DFT results

According to HISS, Li on Hf's site in monoclinic HfO2 (space group P21/c) (net spin 3 μB at charge +2 and 2 μB at charge +1) (remark: the same atoms are lower as another defect; the spin is unsure) has a mass-weighted displacement ΔQ between the charge states (+2/+1) of 3.55 amu^½ Å and a largest displacement of an atom between the charge states (+2/+1) of 0.16 Å.